DFT results

formula; space group; method; result
CoPt2Zn; Pmmm; DFT (r2SCAN); "resistivity times mean free path along worst axis 14.9 ×10⁻¹⁶ Ω m²; spin polarisation of current 38 %"
Fe2Rh; P4/mmm; DFT (r2SCAN); "resistivity times mean free path along worst axis 19.6 ×10⁻¹⁶ Ω m²; spin polarisation of current 80 %"
Na6OsO6; R-3; DFT (r2SCAN); "nearest neighbours (Os–O) 1.95 Å; nearest neighbours (Na–O) 2.25 Å"
C26H24CdF2N8O10; P-1; r²SCAN+rVV10 shifted to the HSE06 gap; "onset of direct absorption at 1 per μm 4.19 eV; calculated onset above band gap 0.03 eV; onset of direct absorption at 10 per μm 4.24 eV; direct absorption at 589 nm 0.00 per μm; efficiency of an ideal solar cell 0.5 μm thick by direct absorption 0.0 %"
Mg2Ir3Sn2; R-3m; DFT (r2SCAN); "mean Bader basin volume (Mg) 6.1 Å³; mean Bader basin volume (Ir) 25.4 Å³; mean Bader basin volume (Sn) 17.7 Å³"
RbPaIrO6; Imma; DFT (r2SCAN); formation energy -2.12 eV/atom
tungsten bronze BNN; P4bm; DFT (r2SCAN); "electrons per atom (filled shells, Ba 5p) 5.9; band centre from the valence band top (filled shells, Ba 5p) -10.82 eV; electrons per atom (filled shells, Nb 4d) 2.5; band centre from the valence band top (filled shells, Nb 4d) -3.62 eV; electrons per atom (filled shells, O 2p) 4.9; band centre from the valence band top (filled shells, O 2p) -2.21 eV"
IrP2O7; P-1; DFT (r2SCAN); "elastic constant (C45) -31.4 GPa; elastic constant (C46) -15.5 GPa; elastic constant (C56) 15.4 GPa"